With scalar-relativistic r2SCAN, we obtain for an isolated pair of neutral Ag and Pt atoms (lowest electronic state found, the interaction energy over the bare nuclei's repulsion) (remark: not checked against measurements; lacks spin-orbit coupling, which matters here) a screening function at an interatomic distance of 1.1 Å of 0.00370, a screening function at an interatomic distance of 1.2 Å of 0.00260, a screening function at an interatomic distance of 1.3 Å of 0.00181, a screening function at an interatomic distance of 1.4 Å of 0.00124, a screening function at an interatomic distance of 1.5 Å of 0.000831 and a screening function at an interatomic distance of 1.6 Å of 0.000542.
With scalar-relativistic r2SCAN, we obtain for the Rh–Ag pair (neutral atoms, isolated) (lowest-energy electronic solution found, interaction potential in units of the bare nucleus–nucleus Coulomb energy) (remark: not checked against measurements) a screening function at an interatomic distance of 1.4 Å of 0.00170, a screening function at an interatomic distance of 1.5 Å of 0.00115, a screening function at an interatomic distance of 1.6 Å of 0.000764, a screening function at an interatomic distance of 1.8 Å of 0.000299, a screening function at an interatomic distance of 2 Å of 4.45e-05 and a screening function at an interatomic distance of 2.2 Å of -8.08e-05.
With scalar-relativistic r2SCAN, we obtain for the Y–Pb pair (neutral atoms, isolated) (lowest-energy electronic solution found, interaction potential in units of the bare nucleus–nucleus Coulomb energy) (remark: not checked against measurements; lacks spin-orbit coupling, which matters here) a screening function at an interatomic distance of 1.1 Å of 0.00451, a screening function at an interatomic distance of 1.2 Å of 0.00330, a screening function at an interatomic distance of 1.3 Å of 0.00243, a screening function at an interatomic distance of 1.4 Å of 0.00180, a screening function at an interatomic distance of 1.5 Å of 0.00132 and a screening function at an interatomic distance of 1.6 Å of 0.000958.
Calculations on the B–Pb pair (neutral atoms, isolated) (lowest-energy electronic solution found, interaction potential in units of the bare nucleus–nucleus Coulomb energy) with scalar-relativistic r2SCAN (remark: not checked against measurements; lacks spin-orbit coupling, which matters here) yield a screening function at an interatomic distance of 1.4 Å of 0.00207, a screening function at an interatomic distance of 1.5 Å of 0.00122, a screening function at an interatomic distance of 1.6 Å of 0.000581, a screening function at an interatomic distance of 1.8 Å of -0.000247 and a screening function at an interatomic distance of 2 Å of -0.000781.
With scalar-relativistic r2SCAN, we obtain for an isolated pair of neutral B and Pt atoms (lowest electronic state found, the interaction energy over the bare nuclei's repulsion) (remark: not checked against measurements; lacks spin-orbit coupling, which matters here) a screening function at an interatomic distance of 0.8 Å of 0.0166, a screening function at an interatomic distance of 0.9 Å of 0.0106, a screening function at an interatomic distance of 1 Å of 0.00648, a screening function at an interatomic distance of 1.1 Å of 0.00369, a screening function at an interatomic distance of 1.2 Å of 0.00176 and a screening function at an interatomic distance of 1.3 Å of 0.000404.
Calculations on the Si–Se pair (neutral atoms, isolated) (lowest-energy electronic solution found, interaction potential in units of the bare nucleus–nucleus Coulomb energy) with scalar-relativistic r2SCAN (remark: not checked against measurements) yield a screening function at an interatomic distance of 1.8 Å of -0.00113 and a screening function at an interatomic distance of 2 Å of -0.00162.
With scalar-relativistic r2SCAN, we obtain for the Nb–Re pair (neutral atoms, isolated) (lowest-energy electronic solution found, interaction potential in units of the bare nucleus–nucleus Coulomb energy) (remark: not checked against measurements) a screening function at an interatomic distance of 0.35 Å of 0.0815, a screening function at an interatomic distance of 0.4 Å of 0.0639, a screening function at an interatomic distance of 0.45 Å of 0.0503, a screening function at an interatomic distance of 0.5 Å of 0.0394, a screening function at an interatomic distance of 0.6 Å of 0.0251 and a screening function at an interatomic distance of 0.7 Å of 0.0167.
With scalar-relativistic r2SCAN, we obtain for the H–Au pair (neutral atoms, isolated) (lowest-energy electronic solution found, interaction potential in units of the bare nucleus–nucleus Coulomb energy) (remark: not checked against measurements) a screening function at an interatomic distance of 1.3 Å of -0.00297.
With scalar-relativistic r2SCAN, we obtain for the Sc–I pair (neutral atoms, isolated) (lowest-energy electronic solution found, interaction potential in units of the bare nucleus–nucleus Coulomb energy) (remark: not checked against measurements) a screening function at an interatomic distance of 0.6 Å of 0.0396, a screening function at an interatomic distance of 0.7 Å of 0.0274, a screening function at an interatomic distance of 0.8 Å of 0.0200, a screening function at an interatomic distance of 0.9 Å of 0.0150, a screening function at an interatomic distance of 1 Å of 0.0114 and a screening function at an interatomic distance of 1.1 Å of 0.00856.
Calculations on the Br–Lu pair (neutral atoms, isolated) (lowest-energy electronic solution found, interaction potential in units of the bare nucleus–nucleus Coulomb energy) with scalar-relativistic r2SCAN (remark: not checked against measurements) yield a screening function at an interatomic distance of 0.8 Å of 0.0114, a screening function at an interatomic distance of 0.9 Å of 0.00792, a screening function at an interatomic distance of 1 Å of 0.00557, a screening function at an interatomic distance of 1.1 Å of 0.00393, a screening function at an interatomic distance of 1.2 Å of 0.00281 and a screening function at an interatomic distance of 1.3 Å of 0.00202.
With scalar-relativistic r2SCAN, we obtain for the Ca–Tc pair (neutral atoms, isolated) (lowest-energy electronic solution found, interaction potential in units of the bare nucleus–nucleus Coulomb energy) (remark: not checked against measurements; r2SCAN's free Tc atom has a configuration that isn't the lowest in CCSD(T)) a screening function at an interatomic distance of 1.5 Å of 0.00115, a screening function at an interatomic distance of 1.6 Å of 0.000671, a screening function at an interatomic distance of 1.8 Å of 0.000178, a screening function at an interatomic distance of 2 Å of -6.99e-05 and a screening function at an interatomic distance of 2.2 Å of -0.000194.
Calculations on an isolated pair of neutral Ar and Ga atoms (lowest electronic state found, the interaction energy over the bare nuclei's repulsion) with scalar-relativistic r2SCAN (remark: not checked against measurements) yield a screening function at an interatomic distance of 0.5 Å of 0.0675, a screening function at an interatomic distance of 0.6 Å of 0.0437, a screening function at an interatomic distance of 0.7 Å of 0.0293, a screening function at an interatomic distance of 0.8 Å of 0.0206, a screening function at an interatomic distance of 0.9 Å of 0.0152 and a screening function at an interatomic distance of 1 Å of 0.0113.